Ru(0001), with a quarter layer of O in hcp hollows (2×2), band of the symmetric Ru-O stretch of O bonded to Hf and two Ru (one mode per cell) at the reacting site after the step HfCl4 → HfCl3* + Cl*, cell area 1.0 nm²
functional: PBEsol
remark: such values missed their lab check in r2SCAN+rVV10; the product may have lower forms
harmonic vibrational wavenumber ν̃: 393 cm-1

diamond cubic Si [Fd-3m], Ga on Si's site next to Ga on Si's site, net spin 1 μB at charge -1 and 0 μB at charge -2
functional: HISS
remark: the pair isn't bound at some charges; such values missed their lab check
vertical photoionization energy for electron emission from charge state -2: 0.55 eV
vertical emission energy for radiative hole capture at charge state -2: 0.87 eV
vertical excitation energy from the VBM to the defect level, initial charge state -1: 1.38 eV

Si$_2$Cl$_6$ on unpassivated, bare Pd(111), molecularly adsorbed at 0.95 per nm²
functional: vdW-DF2
remark: the same calculation in r2SCAN+rVV10 missed its lab check; at best metastable, as a reacted form is lower in r2SCAN+rVV10
adsorption energy (negative if bound): -0.63 eV

CH$_3$CHNCH$_3$(ads) on CoSi$_2$(110) with Co/Si termination
functional: rev-vdW-DF2
ΔZPE of adsorption: 0.06 eV
q$_{Bader}$(ads): -1.25 e
adsorption-induced work function shift Δφ for a surface area of 1.21 nm² per adsorbate: -0.51 eV
upper end of the adsorbate's harmonic vibrational spectrum: 3012 cm-1

VC [Fm-3m], under uniaxial tension along [100], all other stress components relaxed
functional: RPBE
remark: past the first instability in r2SCAN
true stress σ at a tensile strain of 20%: 34.5 GPa
true stress σ at a tensile strain of 22.5%: 33.4 GPa

α-cristobalite SiO2(101) with 4.9 single silanols per nm², band of the antisymmetric W-F stretch of F bonded to W (mixed with the motion of the slab's own bonds; the higher in wavenumber of 2 such; 2 modes per cell) at the reacting site after the step O-SiMe3* + WF6 → O-WF5* + SiMe3F (earlier: SiMe3(NMe2) binds at O-H and loses NMe2 as HNMe2), 1.6 nm² cell
functional: r²SCAN+rVV10
remark: such values missed their lab check in r2SCAN+rVV10; the product may have lower forms; less sure, as it couples to atoms that were held
ω$_{harm}$ (intensity-weighted mean): 681 cm-1
harmonic vibrational frequency upon H-to-D isotopic substitution: 680 cm-1

splitting of SiH$_3$CH$_3$* into CH$_3$* and SiH$_3$* on the silicon-terminated (10-12) face of TaSi$_2$ already carrying 6.5 adsorbed iodine atoms per square nanometer, surface cell area 1.53 nm²
functional: harmonic transition-state theory on r²SCAN+rVV10//rev-vdW-DF2
remark: the same calculation in rev-vdW-DF2 missed its lab check on clean surfaces' barriers; the surface itself rearranges; an adsorbed state may be short-lived; the barrier may be far too high, as the path may not begin at the reactant's lowest pose; the search may have missed a lower arrangement of the layer; only an estimate, as no saddle converged
log10 of the forward rate constant in s⁻¹ at 200 °C: -9.9
log10 of the forward rate constant in s⁻¹ at 300 °C: -6.5
log10 of the forward rate constant in s⁻¹ at 400 °C: -4.1

rearranged form of fluorinated wurtzite ZnO(10-10), with F, recoil ejection of O from the surface, O sitting 1.75 Å below the top atom, 4-fold coordinated to substrate Zn, one run after a 7.915 eV kick straight out along the normal, lateral cell area 1.34 nm², 0 K
functional: r²SCAN molecular dynamics
net upward shift of the oxygen atom 73.95 fs into the trajectory: 3.54 Å
net upward shift of the oxygen atom 94.95 fs into the trajectory: 4.03 Å

hydroxylated m-HfO$_2$(-111) slab with 2.3 singly coordinated and 2.3 bridge-bonded OH groups per nm² of surface, C atom (in C11H19O2; bonded to H and 2 C) of reacted 2,2,6,6-tetramethyl-3,5-heptanedione (enol) (split into C11H19O2 (on Hf) and H (on O)), surface coverage 0.57 nm⁻²
functional: r²SCAN+rVV10
remark: other products may be lower
bond length d(C-H): 1.08 Å
minimum C–C bond length: 1.39 Å
maximum C–C bond length: 1.41 Å
z − z(top heavy atom of the adsorbate-free surface): 2.3 Å

the aqueous reaction Si(OH)3(OBF(OH)) + H2O2 → BF(OH)(OOH) + Si(OH)4, undissociated molecules at 1 mol/L in pure water, no explicit solvent
functional: ωB97M-V/SMD//B3LYP-D4
remark: checked against only a few measurements
ΔG of reaction (25 °C): 10.3 kJ/mol
electronic energy of reaction: 15.1 kJ/mol

wurtzite GaN [P63mc], In on Ga's site next to Mn on Ga's site, charge -1, spin 5/2, about Cs symmetry, nucleus: Ga with 4 N at 1.91 to 1.96 Å, 3.23 Å from the atom with the most spin, mean of 2 alike
functional: DD-PBE0 on HSE06 geometries
⁶⁹Ga quadrupolar coupling constant C$_Q$: -11.7 MHz
∫(ρ↑ − ρ↓) dV over the atom's Voronoi cell: 0.008 electrons

reaction of SiCl(CH$_3$)$_3$ with CH$_3$CH$_2$OH to form SiCl(CH$_3$)$_2$(OCH$_2$CH$_3$) and CH$_4$ in the gas phase
functional: transition-state theory with Eckart tunneling on PBE0-D3(BJ)//ωB97X-D3(BJ)
remark: the same calculation in ωB97M-V missed its lab check on rates
log10 k at 100 °C (high-pressure limit, k in cm³ molecule⁻¹ s⁻¹): -35.9
log10 k at 200 °C (high-pressure limit, k in cm³ molecule⁻¹ s⁻¹): -31.6
log10 k at 300 °C (high-pressure limit, k in cm³ molecule⁻¹ s⁻¹): -28.7
log10 k at 400 °C (high-pressure limit, k in cm³ molecule⁻¹ s⁻¹): -26.7